DFT results

Compound & Symmetry & Case & Method & Remark & Result \\
\hline
Mg4SSeTe2 & Amm2 & - & r2SCAN50 & - & calculated lowest direct bandgap 4.965 eV \\
As1 Au1 Ca2 & R3m & - & DFT (PBEsol) & - & Voigt–Reuss–Hill shear modulus 16.86 GPa; Young's modulus (Voigt–Reuss–Hill average) 44.30 GPa; elastic stiffness c11 65.36 GPa; elastic stiffness c12 31.58 GPa; elastic stiffness c13 27.10 GPa; elastic stiffness c33 56.60 GPa \\
As6 Ca4 Nb1 Ta1 & C2 & - & r2SCAN meta-GGA & - & volume 28.1 A^3/atom \\
Ir1 Ni1 Pt1 V1 & Pmmm & - & DFT (PBEsol) & - & volume 13.0 A^3/atom \\
Nb3 Te2 & I4/mmm & +2% biaxial strain in the (001) plane & rVV10 & without LO-TO splitting & highest phonon wavenumber at q = 0 (without LO–TO splitting) 252 cm-1 \\
CsLiSe & P4/nmm & - & DFT (PBEsol) & - & θD^el 188.1 K \\
Ga1 In3 S2 Se2 & Cm & at 3 GPa & r2SCAN+D3(BJ) & - & lowest ω_opt(Γ) (< 0 if imaginary) 50.87 cm-1 \\
Ag1 Ge1 Y1 & P6_3mc & - & DFT (PBEsol) & without LO-TO splitting & highest phonon wavenumber at q = 0 (without LO–TO splitting) 205 cm-1 \\
Ge3 Pb2 & R3m & on the lattice of Sn2Ge3 & r2SCAN meta-GGA & - & DOS within ~0.2 eV of EF 0.100 states/eV per atom \\
Cd1 Se1 Te1 Zn1 & P3m1 & -4.5% biaxial strain in the (0001) plane & B3LYP & - & calculated lowest direct bandgap 1.051 eV; strain energy per atom 35.05 meV atom⁻¹; mean biaxial stress (tension positive) -4.232 GPa \\
Au5 Ca1 & F-43m & - & TPSS & doubtful: it includes the strain energy of another functional's geometry & ΔHf -0.38 eV per atom \\
Bi1 K1 S2 & P-3m1 & - & r2SCAN meta-GGA & - & static εr 47.6 \\
Nb2AuC & R3m & - & r2SCAN meta-GGA & - & basal-plane ρλ 9.028 10⁻¹⁶ Ω m²; out-of-plane (c-axis) ρλ product 12.15 10⁻¹⁶ Ω m² \\
C2 Ge1 Sn1 V2 & P3m1 & - & PBEsol+DMFT & - & maximum PM-phase persistent d-shell moment 1.550 μ_B; instantaneous d-shell moment (maximum over sites) 2.396 μ_B; mass enhancement m*/m 2.219 \\
Al1 B1 N1 P1 & Pmc2_1 & - & DFT (PBEsol) & - & Voigt–Reuss–Hill shear modulus 84.79 GPa; Young's modulus (Voigt–Reuss–Hill average) 217.8 GPa; Voigt-Reuss-Hill Poisson ratio ν_VRH 0.284; longitudinal sound velocity vl (polycrystalline) 9.712 km/s; speed of sound (shear waves, polycrystal) 5.331 km/s \\
Ni4 Pd1 Sc1 & F-43m & - & DFT (PBEsol) & without LO-TO splitting & highest phonon wavenumber at q = 0 (without LO–TO splitting) 379 cm-1 \\